DFT results

Task: estimate the r2SCAN meta-GGA result for triclinic NiV2O6(0 1 0).
Answer: surface energy 0.5 J/m²

Task: estimate the r2SCAN meta-GGA result for the (0001) surface of Nb2Cr2C3 in R-3m.
Answer: surface energy 1.5 J/m²

Q: What does r2SCAN meta-GGA give for the (10-11) surface of Ti3TaCo8 in R3m?
A: The surface energy is 2.5 J/m².

Q: What does r2SCAN meta-GGA give for tetragonal YCu2Sn2(1 0 4) in P4/nmm, No. 129?
A: The surface energy is 0.9 J/m².